Simulation summary

## GaSb(100) with a Rh2S3(100) overlayer
r²SCAN+rVV10 results
work per unit area to separate the interface into two free surfaces: 1.41 J/m^2
shortest film–substrate distance: 2.41 Å
interface dipole: 0.82 eV